| compound | case | method | remark | result |
|---|---|---|---|---|
| pristine (111) facet of Al | ordered monolayer of the thiol C4H10S (R-SH → RS* + ½ H2, R = butyl), 4.15 molecules per nm², 2 per cell | optB88-vdW on rev-vdW-DF2 geometries | not checked against measurements; noisy by about 0.05 eV | work function Φ of the uncoated substrate 4.21 eV |
| [Sn(HPO4)(OH)(H2O)]⁻(aq) | distorted trigonal pyramidal, singlet, ligand bound by 1 phosphoryl O, protonated at phosphoryl O; ligand, in any protonation state: phosphate | B3LYP-D4/C-PCM with no outer waters | - | Sn–O bond length to the phosphoryl donor 2.144 angstrom; Sn–O(hydroxide) bond distance 2.107 angstrom; d(Sn–OH2) 2.352 angstrom |
| pristine (111) facet of Ni | ordered monolayer of the thiol C6HF5S (R-SH → RS* + ½ H2, R = pentafluorophenyl), 2.75 molecules per nm², 1 per cell | optB88-vdW on rev-vdW-DF2 geometries | this kind of calculation missed its lab check; such changes were mostly too negative; noisy by about 0.05 eV; a lower structure may have been missed | work function difference (coated minus uncoated) -0.27 eV |
| dissociation step *Hf(NH3)I2 → *HfI2 + *NH3 on the (100) facet of HfN terminated by both Hf and N | - | rev-vdW-DF2 | this method missed its lab check | activation energy from the adsorbed reactant 0.63 eV |
| the transition state of the gas-phase ligand exchange SiHCl3 + BBr3 → SiBrCl3 + BHBr2 | singlet path | ωB97X-D3(BJ) | - | imaginary-mode wavenumber (magnitude) 84 1/cm; silicon–boron interatomic distance for the additional bond joining the reactants 2.48 angstrom; Si–B Mayer BO (additional inter-reactant bond) 0.17; Hirshfeld fragment charge (first reactant) 0.09 e |
| amorphous In-Zn oxide (In:Zn = 2:1) | O atom (bonded to 3 In; 3.12 Å from the defect) at two interstitial H from a split H2 (charge 0; as one H on metal and a hydroxyl; the metals nearest to either H are Zn at 1.6 Å, Zn at 2.4 Å, In at 2.5 Å, Zn at 2.6 Å and In at 2.7 Å) | LAK on r2SCAN geometries | such values missed their lab check; a learned potential made the glass | C_Q(¹⁷O) 4.07 MHz |
| cubic GaAs | pair made of carbon at the arsenic position and lithium in an interstitial position (C_As–Li_i), charge 0, atom: Ga with 1 C at 2.10 Å, 3 As at 2.48 to 2.59 Å and 1 Li at 2.62 Å, 2.1 Å from the defect | r²SCAN | - | ground-state q_Bader(Ga) 0.76 e; change in Ga Bader charge relative to the perfect crystal 0.09 e |
| B1 PbSe | manganese in an interstitial position (Mn_i) | DD-RSH-CAM | this charge state isn't settled | shortest Mn–Se bond length, q = +2 2.60 angstrom |
| gaseous Cr(CO)4(NMe3) | name: tetracarbonyl(trimethylamine)chromium | r2SCAN-D4//ωB97X-D3(BJ) | not checked against measurements; the double hybrid and the other functionals disagree; a ground state's spin is unsure | adiabatic ionization energy (AIE) 7.29 eV |
| polar orthorhombic (Pca21) HfO2 with Gd on 6.25% of the cation sites and compensating vacancies on 1.56% of the O sites | (111) film at +3% biaxial strain, one quasi-random Hf30Gd2O63 cell, lowest unconstrained path found for polarization reversal in 32 formula units | r2SCAN+rVV10 | not checked against measurements | energy barrier for polarization reversal 23.5 meV per formula unit |
| hydrolysis of the Sn–O bond in the SnO2 cluster model Sn(OH)3-OSn(OH)3 by H2O in aqueous solution | 6 further explicit waters, in pure water, hydrolysis | ωB97M-V/SMD//B3LYP-D4 | this method missed its lab check; a structure keeps a stray imaginary mode; the metal has fewer neighbors than in many solids, so may react far more easily than its film; the metal may hold too few waters; ωB97M-V's barriers on metals are below measured ones; forms with a further bridge, which can be much lower, were left out | overall free-energy barrier ΔG‡ (25 °C, largest climb from the reactants or any earlier minimum) 56.9 kJ/mol; log10 of the Eyring rate constant per bond (s⁻¹) in pure water at 25 °C 2.8 |
| 4H-SiC(000-1) terminated by one H per top-layer C atom, after adsorption of 3.1 HCl nm⁻² | 0.98 nm² cell | r2SCAN+rVV10 | a rebuilt layer, which a real surface needn't reach; on the hexagonally stacked one of this polytype's two terraces | Bader charge state (average net charge) of newly added Cl attached to 1 Si -0.77 e; average Cl-Si distance for added Cl with 1 bonded Si neighbors 2.059 angstrom |